Calculated properties

## trigonal AlB2N3 [P3m1], -1% isotropic strain within the (11-20) plane
GW (G0W0 from r²SCAN) results
computed band gap: 4.8 eV

## tetragonal SrInAlSe4 [P4/nbm]
DFT-HSE06 results
computed band gap: 2.5 eV

## Sc2Se3 [C2/c]
DFT-HSE06 results
computed band gap: 1.4 eV
measured: Sc2Se3 (Fddd): band gap = 2.13 eV

## hexagonal ZrTe2 [P63mc], constrained to the TiTe2 lattice
HSE06+D3(BJ) results
computed band gap: 0.0 eV